{"formula": "the aqueous cleavage of the In-As bond of InCl2(H2O)-AsH2 (a cluster model of InAs) by HF", "case": "3 further explicit waters, etchant at 1 mol/L, a path on which the metal first binds the new group", "xc": "ωB97M-V/SMD//B3LYP-D4", "remark": "this method missed its lab check; the vibrations don't confirm a saddle; includes the metal's uptake of water; the metal may hold too few waters", "Gibbs free energy of TS3 (In-As bond cleavage) relative to the separated reactants at 25 °C [kJ/mol]": 36.4}
{"formula": "amorphous SiO_x network with stoichiometry x = 1.5 (represented by Si44O66)", "case": "reaction Si-O + H2O → Si-OH + H-O of one molecule with one Si-O bond, attack on Si bonded to 3 O and 1 Si, at one 1.64 Å bond chosen for a low-energy TS, the leaving O linking 2 Si at 141°", "xc": "r²SCAN on r²SCAN+rVV10 geometries", "remark": "barely checked against measurements; the glass is a bond-switching model; probably about 0.2 eV too low, to judge by coupled cluster on molecules", "transition-state energy relative to the gas-phase molecule and pristine glass [eV]": 0.62, "activation barrier ΔE‡ referenced to the molecule's most stable precursor state at the bond [eV]": 0.89}
{"formula": "gaseous CS2", "case": "name: carbon disulfide", "xc": "binary-encounter-Bethe (BEB) theory on Hartree-Fock orbitals with an ωB97M-V threshold", "maximum total EI cross section [Å²]": 8.39}
{"formula": "amorphous In-Ga-Zn-O (In:Ga:Zn = 1:1:2)", "case": "O atom (neighbours Ga at 1.82 Å (which has 4 O), In at 2.09 Å (5 O), In at 2.13 Å (5 O); 2.74 Å from the defect) at an O vacancy (charge +2; the missing O was bonded to 1 In and 2 Ga; nearest metals In at 2.2 Å, Ga at 3.0 Å, Ga at 3.0 Å, Zn at 3.1 Å and Ga at 3.4 Å)", "xc": "HSE06 ΔSCF on r²SCAN geometries", "remark": "not checked against measurements; a learned potential made the glass; without the cell's charged background, about 0.2 eV higher per unit of positive charge", "O 1s binding energy relative to the average for oxygen in the defect-free film [eV]": 0.07}
{"formula": "Ge-alloyed polar Pca2₁ ZrO2 with Ge on 6.25% of cation sites", "case": "(001) thin film under -3% biaxial strain, one quasirandom Zr30Ge2O64 supercell", "xc": "r²SCAN+rVV10", "average Bader charge per Ge atom [e]": 2.53, "average Bader charge per Zr atom [e]": 2.68, "average Bader charge per O atom [e]": -1.34}
{"formula": "OH-terminated amorphous SiO2 (4.1 OH nm⁻²)", "case": "reaction O-H* + HfI4 → O-HfI3* + HI at a full inhibitor layer of butylphosphonic acid (bound by BuPO3H2 + OH* → PC4H10O3* + H2O; 3.4 per nm²), less one molecule per cell,, slab cell with a surface area of 1.45 nm²", "xc": "r²SCAN+rVV10", "remark": "not checked against measurements; an unconfirmed saddle; one patch of a glass that a learned potential made; the slab has a lower form", "ΔE‡ relative to the separated reactants [eV]": -0.67, "reaction barrier from the adsorbed state [eV]": 1.50, "increase in TS energy caused by the inhibitor, relative to the uninhibited surface, each at its best site [eV]": 0.14}
{"formula": "the reaction Al(CH3CH(CH2)CH3)2(CH3O)* → Al(CH3CH(CH2)CH3)(CH3O)* + CH3CH(CH2)CH3* on Al-terminated Al3Ta(110)", "xc": "harmonic transition-state theory on rev-vdW-DF2", "remark": "this method missed its lab check on barriers; the path may not begin at the reactant's pose", "log10 of the reverse rate coefficient in s⁻¹ per surface site at 300 °C, for unit coverages of the reacting species": 11.3, "reactive sticking coefficient at 300 °C (log10)": 0.0}
{"formula": "gaseous SOCl2", "case": "name: thionyl chloride", "xc": "binary-encounter-Bethe (BEB) theory on Hartree-Fock orbitals with an ωB97M-V threshold", "remark": "not checked against measurements", "total electron-impact ionization cross section at 12 eV [Å²]": 0.0853, "total electron-impact ionization cross section at 15 eV [Å²]": 0.791, "total electron-impact ionization cross section at 20 eV [Å²]": 2.83, "total electron-impact ionization cross section at 30 eV [Å²]": 6.04, "total electron-impact ionization cross section at 50 eV [Å²]": 8.92, "total electron-impact ionization cross section at 70 eV [Å²]": 9.68}